[B2GP-PLYP-D3(BJ)//ωB97X-D3(BJ)] gas-phase dissociative electron attachment e⁻ + EtOH → OEt⁻ + H, parent molecule: ethanol (remark: not checked against measurements): minimum energy thermochemically required for the reaction at 0 K = 2.70 eV
[B2GP-PLYP-D3(BJ)//ωB97X-D3(BJ)] the gas-phase dissociative electron attachment e⁻ + TaOCl → TaO + Cl⁻ (remark: not checked against measurements; a ground state's spin is unsure; lacks the spin-orbit correction): minimum energy thermochemically required for the reaction at 0 K = 0.94 eV
[ωB97M-V//ωB97X-D3(BJ)] dipolar dissociation (DD) channel e⁻ + LuH2 → H⁻ + [LuH]⁺ + e⁻ (gas phase) (remark: not checked against measurements): minimum energy thermochemically required for the reaction at 0 K = 8.25 eV
[r2SCAN-D4//ωB97X-D3(BJ)] gas-phase dissociative ionization e⁻ + GeH3(NEtMe) → GeH3 + NEtMe⁺ (rearranged) + 2 e⁻ (remark: not checked against measurements): minimum energy thermochemically required for the reaction at 0 K = 8.05 eV
[B2GP-PLYP-D3(BJ)//ωB97X-D3(BJ)] the gas-phase dissociative electron attachment e⁻ + GeCl3(OEt) → GeCl3⁻ + OEt (remark: not checked against measurements; a structure keeps a stray imaginary mode): minimum energy thermochemically required for the reaction at 0 K = -0.08 eV
[ωB97M-V//ωB97X-D3(BJ)] dipolar dissociation (DD) channel e⁻ + WO2(OH) → O⁻ + [WO(OH)]⁺ + e⁻ (gas phase) (remark: not checked against measurements): minimum energy thermochemically required for the reaction at 0 K = 13.72 eV
[PBE0-D3(BJ)//ωB97X-D3(BJ)] gas-phase dissociative electron attachment e⁻ + InH2Me → InH2⁻ + CH3 (remark: not checked against measurements): minimum energy thermochemically required for the reaction at 0 K = 1.31 eV
[B2GP-PLYP-D3(BJ)//ωB97X-D3(BJ)] the gas-phase dissociative electron attachment e⁻ + SiH2(OtBu) → SiH(OtBu) + H⁻ (remark: not checked against measurements): minimum energy thermochemically required for the reaction at 0 K = 1.82 eV